When an O atom (bonded to 1 Ga and 3 Zn at 1.82 to 2.16 Å) in am-InGaZnO4 (pristine structure from quench run 5) is calculated with r2SCAN with semicore states (remark: such values missed their lab check; a learned potential made the glass), the nuclear quadrupole coupling constant C_Q of ¹⁷O is -2.37 MHz.